{"formula": "tetragonal sodium tungsten oxide Na3W2O7", "sg": "I4/mmm, no. 139", "xc": "r2SCAN+U", "V/N [Å^3/atom]": 12}
{"formula": "CsF", "sg": "F-43m", "xc": "r²SCAN", "compression modulus [GPa]": 17, "measured": "CsF (NaCl structure, Fm-3m): bulk modulus = 23.5 GPa (298 K, adiabatic)"}
{"formula": "orthorhombic cesium cobalt oxide Cs2Co2O5", "sg": "Cccm, no. 66", "xc": "r2SCAN+rVV10", "largest local moment [μ_B]": 2.63, "magnetic polarization J [T]": 0.00, "energy by which FM order is favored over the best competing order [meV per magnetic atom]": -513}
{"formula": "CdSiP2", "sg": "I-42d", "xc": "r2SCANh", "net magnetization [μ_B/atom]": 0.0}
{"formula": "tetragonal magnesium manganese hydride Mg2MnH7", "sg": "P42nm, no. 102", "xc": "r²SCAN", "density [g/cm3]": 2.52, "cohesive energy [eV per atom]": 2.52}
{"formula": "tetragonal rubidium thallium tantalum sulfide Rb2TlTaS4", "sg": "I-42m, no. 121", "xc": "r2SCAN+rVV10", "E_f [eV per atom]": -1.2}
{"formula": "hexagonal chromium diboride", "sg": "P63/mmc, no. 194", "xc": "GGA-PBE", "density [g/cm3]": 5.20, "cohesive energy [eV per atom]": 5.96, "DOS at E_F [per eV per atom]": 0.39, "measured": "CrB2 (P6/mmm): density = 5.15 g/cm³"}
{"formula": "rhombohedral dysprosium(III) sulfide", "sg": "R-3, no. 148", "xc": "r²SCAN", "E_f [eV per atom]": -2.4}
{"formula": "monoclinic TlReOCl5", "sg": "Cc, no. 9", "xc": "a study of an altermagnet's splitting in HSE06 (with r2SCAN+rVV10's k-mesh correction)", "remark": "from a coarse k-mesh", "average altermagnetic splitting ⟨ΔE⟩ from HSE06 [eV]": 0.048}
{"formula": "seifertite (SiO2)", "sg": "Pbcn", "xc": "r2SCAN0", "E_f [eV per atom]": -2.9, "measured": "SiO2 (α): formation enthalpy = -910.86 kJ/mol (298 K)"}
{"formula": "orthorhombic europium platinum silicide EuPtSi2", "sg": "Cmcm, no. 63", "xc": "r²SCAN", "largest local moment [μ_B]": 6.72, "magnetic polarization J [T]": 0.00, "magnitude of the spin polarization at the Fermi level [%]": 0.0, "energy by which FM order is favored over the best competing order [meV per magnetic atom]": -19}
{"formula": "monoclinic KLaSiS4", "sg": "P21, no. 4", "xc": "HSEsol", "E_f [eV per atom]": -1.7}